| Compound | Symmetry | System | Functional | Remark | Result |
|---|---|---|---|---|---|
| gas-phase reaction SiI2(CH3)2 → SiI(CH3)2 + I | - | - | r2SCAN-D4//PBE0-D3(BJ) | - | reaction enthalpy at 298 K 302.8 kJ mol⁻¹ |
| SiH₃OC(CH₃)(CHC(CH₃)(O))(a) fragmentation to acac(a) + SiH₃(a) on (011)-oriented PtSi with a terminating layer of Si (axes chosen so that b < a < c) | - | acac: acetylacetonate | harmonic transition-state theory on rev-vdW-DF2 | this method missed its lab check on barriers; a lower, chelated state may have been missed; the saddle is mainly another motion than the bond's breaking | decadic logarithm of the forward rate coefficient in s⁻¹ at 200 °C 1.0; decadic logarithm of the forward rate coefficient in s⁻¹ at 300 °C 3.1; decadic logarithm of the forward rate coefficient in s⁻¹ at 400 °C 4.6 |
| reaction Ru(CH3)(Cp)* → Ru(CH3)* + (Cp)* on Ru(0001) | - | - | harmonic transition-state theory on r2SCAN+rVV10//rev-vdW-DF2 | the same calculation in rev-vdW-DF2 missed its lab check on barriers; DFT didn't follow the whole path | decadic logarithm of the forward rate coefficient in s⁻¹ at 200 °C 7.6; decadic logarithm of the forward rate coefficient in s⁻¹ at 300 °C 8.6; decadic logarithm of the forward rate coefficient in s⁻¹ at 400 °C 9.3; log10 of the reverse reaction rate per site in s⁻¹ at unit coverages and 300 °C 4.1 |
| amorphous InGaZnO₄ cooled from the melt at 270 K/ps | - | O atom (bonded to 1 In, 1 Ga and 1 Zn; 3.81 Å from the defect) at an O vacancy (charge +2; the missing O was bonded to 2 In, 1 Ga and 1 Zn; nearest metals In at 2.3 Å, Zn at 2.5 Å, In at 3.0 Å, Ga at 3.3 Å and Ga at 3.4 Å) | LAK on r2SCAN geometries | such values missed their lab check; a learned potential made the glass; includes a lasting rearrangement of the glass | nuclear quadrupole coupling constant C_Q of ¹⁷O 3.28 MHz |
| substitutional B on one Si site 1.9 Å below the Si-terminated TaSi₂(10-12) surface | - | off-site relaxation of B | rev-vdW-DF2 | this method missed its lab check on pure metals | ΔE for host + BH₃(g) → host with B in place of one Si + 3/2 H₂(g) + Si(s) 0.28 eV; energy change on moving the impurity to this site from an equivalent site 4.2 Å below the surface -0.12 eV |
| monoclinic gallium(III) oxide | - | Al–H complex (Al_Ga–Hᵢ), charge +1, on the Ga site with 6 O at 1.94 to 2.08 Å, atom: Ga with 4 O at 1.81 to 1.94 Å, 2.3 Å from the defect | r2SCAN | - | ground-state q_Bader(Ga) 1.91 e; Bader charge difference Δq of Ga (defective minus pristine crystal) 0.00 e |
| sulfur at the coincidence-lattice interface of rhodium (111) with the nitrogen-terminated (111) face of TiN | - | 1.00 nm² of interface per solute atom, surface cell ratio 16:13, relative rotation 13.9°, residual TiN strain -0.4% / -0.4% | RPBE | the same calculation in r2SCAN missed its lab check; an idealized interface, with no sites tried inside the TiN | Rice-Wang change in work of separation per solute atom, solute on the TiN fracture surface (negative if embrittling) 0.69 eV |
| an isolated pair of neutral Sc and Sr atoms | - | lowest electronic state found, head-on collision, by centre-of-mass energy | scalar-relativistic MP2 | not checked against measurements | minimum internuclear distance at a collision energy of 10 eV 1.718 Å; minimum internuclear distance at a collision energy of 30 eV 1.399 Å; minimum internuclear distance at a collision energy of 100 eV 1.078 Å; minimum internuclear distance at a collision energy of 300 eV 0.817 Å; minimum internuclear distance at a collision energy of 1000 eV 0.561 Å |
| gas-phase dissociative ionization e⁻ + Zn(SMe)2 → Zn(SMe) + SMe⁺ + 2 e⁻ | - | - | PBE0-D3(BJ)//ωB97X-D3(BJ) | not checked against measurements | E_th (thermochemical, 0 K) 12.32 eV |
| hydroxylated α-cristobalite SiO₂(101) with 4.9 single silanols per nm² | - | reaction O-Si(nPr)Cl2* + H → O-Si(nPr)Cl* + HCl (ligand's removal by a hydrogen atom; following O-H* + Si(nPr)Cl3 → O-Si(nPr)Cl2* + HCl; the grafted Si is bonded to one O of the surface), 1.63 nm² supercell | transition-state theory on ωB97M-V//r2SCAN+rVV10 | not checked against measurements | log10(rate/s⁻¹) per free site from the gas at 1 Torr, 100 °C -8.4; log10(rate/s⁻¹) per free site from the gas at 1 Torr, 200 °C -5.5; log10(rate/s⁻¹) per free site from the gas at 1 Torr, 300 °C -3.6; log10(rate/s⁻¹) per free site from the gas at 1 Torr, 400 °C -2.2 |
| Hg₂Ca₃ | P4/mbm, #127 | r2SCAN lattice parameters and atomic positions | HSE06 | - | G/A (ballistic) across (001) 0.461 ×10¹⁵ S/m²; G/A (ballistic) across (100) 0.438 ×10¹⁵ S/m²; G/A (ballistic) across (110) 0.451 ×10¹⁵ S/m²; G/A (ballistic) across (101) 0.489 ×10¹⁵ S/m²; G/A (ballistic) across (111) 0.498 ×10¹⁵ S/m² |
| a shorted capacitor of wurtzite Al0.67Sc0.33N (0001) between Ta(110) electrodes | - | 8 cation planes thick, ordered alloy with zigzag chains of the rarer cation, bcc Ta strained to fit the film, single domain | PBEsol on r2SCAN+rVV10 geometries | not checked against measurements; the electrode is strained by up to 5.2%; an interface reacted | through-thickness electric field in the film (positive along P, negative against it) 0.4 MV/cm |